As2 Ga1 In2 Sb1 (P3m1) / PET-MAD-S 1.6 (machine-learned potential) / V/N: 28.7 Å³/atom
ZrTiAs (I4/mmm) / r2SCAN+D3(BJ)-ATM / V/N: 17.5 Å³/atom
In2Ga3NAs4 (R3m), +1% biaxial strain in the (0001) plane / PET-OMat-S (machine-learned potential) / V/N: 23.6 Å³/atom
Mg5SeS2Te2 (Imm2) / PBEsol / V/N: 27.1 Å³/atom
Mg1 N2 Zr1 (R-3m) / PBEsol / V/N: 11.3 Å³/atom
F4 H2 K1 Rb1 (I422) / PET-MAD-S 1.6 (machine-learned potential) / V/N: 14.4 Å³/atom
Au1 Ir1 Sn4 (P4/mmm) / rVV10 / V/N: 24.8 Å³/atom
Ca3 In1 O1 (Pm-3m) / LDA / V/N: 21.3 Å³/atom